Formula & Space group & System & Functional & Remark & Result \\
\hline
reaction Ta(NH₂)₂(g) → Ta(NH₂)(g) + NH₂(g) & - & - & r²SCAN-D4//ωB97X-D3(BJ) & not checked against measurements & bond dissociation energy D_0 4.29 eV \\
polar orthorhombic HfO₂ & Pca2₁, #29 & Pd in an interstitial position, under the most favourable growth conditions for the dopant, Δμ_Pd = 0 eV relative to the elemental phase & r²SCAN with HSE06 band edges & a lower state may be missing; an unsure finite-size correction; not checked against measurements & defect formation energy at the valence band maximum (q = +4) -2.13 eV \\
wurtzite AlN & - & Siᵢ diffusion, path: the lowest for long-range travel within one plane, charge 0 & DFT (PBEsol) & a rival form or path lies close; not checked against measurements & lowest principal component of the activation elastic dipole tensor, transition state minus the orientation average of the ground state (positive if the crystal expands) -11.4 eV; intermediate principal component of the activation elastic dipole, saddle point minus orientation-averaged ground state (positive if it expands the crystal) 0.8 eV; maximum eigenvalue of the elastic dipole difference P_saddle − ⟨P_gs⟩, with ⟨ ⟩ the average over orientations (positive = expansive) 2.9 eV \\
dissociative attachment process e + SiFClBr → Cl + SiFBr⁻ in the gas phase & - & - & ωB97M-V//ωB97X-D3(BJ) & not checked against measurements & thermodynamic threshold (T = 0 K) 1.81 eV \\